Simulation summary

[rev-vdW-DF2] dissociation of adsorbed AlHBr into adsorbed AlBr and H on the Al/Sc-terminated Al3Sc(111) surface (remark: this method puts whole depositions too far uphill): ΔE_r (each adsorbed species calculated separately) = -0.13 eV
[r²SCAN+rVV10] hydroxylated wurtzite ZnO(0001) bearing 5.6 μ-OH per nm², after Br replaced 0.9 OH per nm², reaction OH(surface) + 1/2 Br2(g) → Br(surface) + 1/2 O2(g) + 1/2 H2(g), 1.08 nm² cell (remark: not checked against measurements; a rebuilt layer, which a real surface needn't reach; the polar slab has an unscreened field): integral reaction energy at this coverage, averaged from zero coverage = 0.51 eV
[RPBE//rev-vdW-DF2] the reaction RuO(Cp)* → RuO* + (Cp)* on Ru(10-11) (remark: DFT didn't follow the whole path): E_TS − E_IS, with the adsorbed reactant as initial state = 0.92 eV
[transition-state theory on rev-vdW-DF2//r²SCAN+rVV10] otherwise chlorine-covered germanium (001)-(2×1) surface, reaction Cl* + H* → HCl(g) (recombinative desorption) at the two atoms of one dimer (Ge-Cl and Ge-H), 2.56 nm² cell (remark: r2SCAN+rVV10 missed its lab check on barriers; the products lie above the transition state): lg(k/s⁻¹) at 300 °C = 2.0, lg(k/s⁻¹) at 400 °C = 3.7, lg(k/s⁻¹) at 500 °C = 4.9
[HSE06 ΔSCF on r²SCAN+rVV10 geometries] bare Si(100) in the p(2×2) buckled-dimer reconstruction, C atom (bonded to H, 2 C and Pt) of intact adsorbed Pt(MeCp)Me3, coverage 0.85 per nm² (remark: its lab check passed, but had no case like this; partly dissociated, with a bond stretched by over 18%; at best metastable, as a reacted form is lower; less sure, as electrons probably drifted into a level that the hole pulls down): carbon 1s ionisation energy referred to the adsorbate-free surface's vacuum level after calibration against a single measured line = 289.49 eV
[r²SCAN+rVV10] CF4/C54-TiSi2(001), clean surface, coverage 0.64 per nm², intact (remark: not checked against measurements; the thin slab distorts; the surface is metastable, as it has a lower form): adsorption energy (negative if bound) = -0.31 eV
[PBEsol on rescaled r²SCAN geometries] tungsten disilicide (WSi2) in I4/mmm, freestanding 0.23-nm-thick (110)-oriented thin film, 1 atomic layer: electronic density of states at the Fermi energy, N(E_F) = 0.690 states/(eV atom)
[rev-vdW-DF2//r²SCAN+rVV10] fluorinated α-Al2O3(0001), with 10.2 F per nm², reaction AlI* + F* + SiI4(g) → AlI2* + SiFI3(g) at a top Al atom (originally bonded to 3 F and 3 O), in a rebuilt form of the surface, 1.37 nm² cell (remark: not checked against measurements; a state may be metastable; the starting site has a lower form; the surface has many rebuilt forms, and lower ones may exist): reaction energy for uptake of the ligand = -0.14 eV
[PBEsol] one adsorbed Ag atom at an A-type step (square, {100}-like step face) on Ag(111): total-energy difference, adatom at the base of the step minus adatom on the terrace = -0.536 eV
[LDA] flat-layered hexagonal phase of AlN, with out-of-plane buckling not allowed, clamped to the wurtzite phase's (0001) plane at -3% biaxial strain (remark: not checked against measurements): unit-cell edge length a = 2.996 Å, unit-cell parameter c = 4.505 Å
[transition-state theory on rev-vdW-DF2//r²SCAN+rVV10 (no better than guessing on published processes)] pristine Cu(111) against a methylated amorphous SiO2 model of SiOCH bearing 2.8 Si-CH3 and 1.4 OH groups per nm², initial uptake of bis(ethylcyclopentadienyl)ruthenium after the inhibitor pivalic acid (100 Pa; a full layer wherever it stays), precursor at 10 Pa (remark: this method missed its lab check on sticking probabilities; first steps on ideal surfaces, not a film's selectivity; one patch of a glass that a learned potential made; the slab may have a lower form; this approach missed its lab check on selectivity; uptake on Cu(111) is rough; uptake on SiOCH may be too high): log10(R_Cu(111)/R_SiOCH) for uptake at 250 °C = -4.2, log10(R_Cu(111)/R_SiOCH) for uptake at 350 °C = -4.1
[PBEsol] Pt2Al3 in P-3m1, randomly placed Al vacancies, 6.0 per 100 lattice sites, or 10% of the Al sites: typical nearest-neighbour Pt–Pt separation = 2.91 Å, typical nearest-neighbor distance from Pt to Al = 2.49 Å, typical nearest-neighbour Al–Al separation = 2.86 Å